First-principles data

We ran HSEsol on ScAlO3 in C2/c and found that its calculated minimum vertical band gap is 5.783 eV.